{"compound": "NiCo2Ir", "system": "thin film exposing the (11-20) face, about 8 Å thick, with rhodium in place of the outermost cobalt", "method": "HISS", "remark": "doubtful", "work function [eV]": 4.44}
{"compound": "(110)-oriented ordered Cd0.5Zn0.5S surface", "space_group": "Pmn21", "system": "film thickness 6.8 Å", "method": "HSE06", "theoretical band gap [eV]": 2.96}
{"compound": "(11-20)-oriented Ni2Ru5 surface", "space_group": "R-3m", "system": "film thickness 4.0 Å", "method": "HSE03", "density of states within about 0.2 eV of the Fermi level [states/eV per atom]": 0.997}
{"compound": "(100)-oriented Ag5Pt6 surface", "space_group": "C2/m", "system": "film thickness 14.7 Å", "method": "PBEsol", "density of states within about 0.2 eV of the Fermi level [states/eV per atom]": 0.820}